Task: estimate the DD-r2SCAN result for a C–H defect pair (C_{As}–Hᵢ) in GaAs (in its lowest form at each charge).
Answer: relaxation volume in charge state 0 -11.4 Å^3, biaxial strain coefficient of the formation energy, (001) plane, tensile strain positive, charge state q = 0 61 meV/%, lowest slope of formation energy vs. tensile strain among defect orientations, uniaxial stress along [110], charge 0 3 meV/% and strain sensitivity of the defect formation energy under [110] uniaxial tensile stress, signed maximum over orientations (q = 0) 57 meV/%

Task: estimate the PBEsol on r2SCAN geometries result for 1/2[111̄](112) slip in cubic V (Im3̄m) (remark: not checked against measurements).
Answer: unstable stacking energy, atoms relaxed only perpendicular to the fault plane 856 mJ/m²

Q: What does transition-state theory on rev-vdW-DF2//r2SCAN+rVV10 give for tetrakis(dimethylamido)hafnium adsorbed on a full inhibitor layer of (dimethylamino)trimethylsilane (bound by SiMe3(NMe2) → SiC5H14N* + ½ H2; 1.9 per nm²), less one molecule per cell, on pristine Ru(0001) (1.57 nm² cell, gas at 10 Pa) (remark: not checked against measurements; with estimated vibrations)?
A: The log10 θ_mol,eq (fractional, non-reactive) at 250 °C is -3.4.

Q: What does RPBE on r2SCAN+rVV10 geometries give for Ag/h-BN (one Ag atom, pristine unsupported monolayer) (remark: the same calculation in r2SCAN+rVV10 missed its lab check)?
A: The adsorption energy at the most stable site, relative to the isolated atom (positive = bound) is -0.22 eV and the relative energy of the permeation transition state (reference: isolated atom) is 8.67 eV.

Q: What does r2SCAN+rVV10 give for Mg-doped wurtzite ZnO with Mg on 25% of cation sites, confined to alternate (0001) planes (stress-free, Zn36Mg12O48 cell, lowest unconstrained path found for polarization reversal in 48 formula units) (remark: not checked against measurements)?
A: The polarization switching barrier is 60.9 meV per formula unit.

Task: estimate the DLPNO-CCSD(T)/CBS//B3LYP-D4 plus ωB97M-V/SMD solvation result for the aqueous cleavage of the Si-B bond of SiH2(OH)-BH3⁻ (a cluster model of boron-doped silicon) by HF (3 further explicit waters, etchant at 1 mol/L, direct path with no adduct) (remark: this method missed its lab check).
Answer: relative Gibbs energy of the pre-reactive complex (25 °C, separated reactants as zero) 21.4 kJ mol⁻¹, ΔG‡ of the first step (H transfer) measured from the separated reactants at 25 °C 81.5 kJ mol⁻¹, ΔG (separated reactants → intermediate, bond uncleaved, T = 25 °C) 22.3 kJ mol⁻¹ and G_rel of the product complex (25 °C, reference: infinitely separated reactants) -90.8 kJ mol⁻¹

Task: estimate the LDA result for tetragonal ZrO₂:Lu,Ta (P42/nmc, 12.5% Lu and 12.5% Ta relative to all cations) (stress-free, one quasi-random Zr24Lu4Ta4O64 cell) (remark: the same calculation in r2SCAN+rVV10 missed its lab check).
Answer: orientationally averaged static dielectric constant, clamped cell 35.7, lowest principal clamped static permittivity ε^S 25.0, median principal value of the static relative permittivity tensor, constant strain 38.9 and largest eigenvalue of the static dielectric tensor at fixed strain 43.2

Task: estimate the r2SCAN+rVV10 result for the band of the C-C stretch of CH3 bonded to C (mixed with the rock of CH3 bonded to C; one mode per cell) at the reacting site after the step N-H* + Hf(NEtMe)4 → N-Hf(NEtMe)3* + HNEtMe on AlN(101̄0) with all Al on-top sites singly occupied by NH₂ and all N on-top sites by H (0.9 nm² cell) (remark: the product may have lower forms).
Answer: mean bond distance of the stretching bonds 1.528 Å